Simulation summary

Formula, Symmetry, System, Method, Result
YThP2, P4/mmm, -, "phonons alone in r2SCAN, at 300 K", mean free path of conduction electrons at 300 K with the r2SCAN meta-GGA 12.9 nm
LuScN2, P4/mmm, -, HSE06, computed minimum direct band gap 0.79 eV; calculated density 8.29 g cm⁻³; energy above the convex hull of competing phases 46 meV atom⁻¹
HgZn2S3, Cc, -, r2SCAN+rVV10, static dielectric constant 11.5
Eu3Rh8B6, Fmmm, -, "PBEsol, quasi-harmonic to first order", "PBEsol mean coefficient of linear thermal expansion (CLTE) between 300 and 1000 K 8.9 ppm/°C; PBEsol coefficient of linear thermal expansion (CLTE) at 300 K, averaged over the three axes 7.8 ppm/°C; Grüneisen γ (PBEsol, 300 K) 1.64; PBEsol thermal pressure coefficient at 300 K 4.34 MPa/K"
RbTlWO4, C2/c, -, r²SCAN, ΔH_f -2.06 eV per atom
SrMg2Pd3, P6/mmm, -, r²SCAN, magnetic moment per atom 0.00 μB/atom
BiSn2Se3Br, Cm, -, r2SCAN+rVV10, magnetic moment per atom 0.00 μB/atom
tetragonal ZrOS, P4/nmm, temperature: 300, "PET-OMat, anharmonic (SCPH), on a structure that the potential relaxed and DFT didn't", "MLIP-based SCPH lowest static phonon frequency of the superlattice at 300 K 78 cm-1; static ω of the softest cell-doubling phonon (T = 300 K, SCPH, ML potential) 78 cm-1; SCPH anharmonicity score at 300 K computed with a machine-learned interatomic potential 0.18; vibrational free energy at 300 K from SCPH with a machine-learned potential 27.6 meV atom⁻¹; dynamical stabilization temperature (SCPH, machine-learned potential) 0.0 K"